First-principles data

GaP (space group P-6m2) / r2SCAN+rVV10 / bulk elastic modulus: 44 GPa [observed: GaP (zincblende, F-43m): bulk modulus 88.7 GPa]
zinc-blende GeC / PBEsol / bulk elastic modulus: 185 GPa
Pt (space group Fm-3m, No. 225) / PBE / bulk elastic modulus: 253 GPa [observed: bulk modulus 278.3 GPa (fcc)]
PtCuMo6 (space group Pm-3, No. 200) / MACE-MPA-0 (machine-learned potential) / bulk elastic modulus: 297 GPa